First-principles data

compound & space group & method & volume [Å³ per atom] \\
\hline
CaRhZn2 & No. 63 & r²SCAN & 18.7 \\